compound  space group  theory  result  measured
PbFe2O4  R-3  r²SCAN+U  D_calc 5.11 g/cm3; decomposition energy (negative if stable) 107 meV atom⁻¹  -
Ni2Hf3Ta2O13  Pmm2  DFT (PBE)  D_calc 7.13 g/cm3; decomposition energy (negative if stable) 88 meV atom⁻¹; cohesive energy E_c 6.91 eV/atom; DOS(E_F) 0.16 per eV per atom  -
Re3Ni3IrPt  P-6m2  DFT (r2SCAN)  D_calc 17.57 g/cm3; cohesive energy E_c 6.20 eV/atom; DOS(E_F) 0.91 per eV per atom  -
BiFeO3  P2/c  DFT (r2SCAN)  D_calc 6.40 g/cm3; cohesive energy E_c 4.55 eV/atom  BiFeO3 (R3c): density 8.39 g/cm³ (polycrystal, X-ray)
Fe3Co4Si  Im-3m  DFT (r2SCAN)  D_calc 7.96 g/cm3; decomposition energy (negative if stable) 23 meV atom⁻¹; cohesive energy E_c 4.99 eV/atom; DOS(E_F) 0.29 per eV per atom  -
ScIn  Pm-3m  DFT (r2SCAN)  D_calc 5.95 g/cm3; cohesive energy E_c 3.72 eV/atom  -
NaBaVO4  P2_1/c  r²SCAN+U  D_calc 4.02 g/cm3; decomposition energy (negative if stable) 18 meV atom⁻¹  -
L21 GdCu2In  -  DFT (PBE)  D_calc 8.82 g/cm3; decomposition energy (negative if stable) 32 meV atom⁻¹; cohesive energy E_c 3.57 eV/atom; DOS(E_F) 0.39 per eV per atom  -